Simulation summary

NaAsS2 [C2/c] / LDA / harmonic average of the effective mass of holes over crystal directions: 1.520 m₀
YInI6 [C2] / rVV10 (remark: doubtful) / harmonic average of the effective mass of holes over crystal directions: 1.062 m₀
NaAg4Cl5 [I4/mmm] / GGA-PBEsol / harmonic average of the effective mass of holes over crystal directions: 0.737 m₀ / Hill shear modulus: 9.42 GPa / aggregate Young's modulus Y (VRH): 26.56 GPa / C11: 60.00 GPa / C12: 47.31 GPa
CdGaSbSe [R3m] / r²SCAN / harmonic average of the effective mass of holes over crystal directions: 0.100 m₀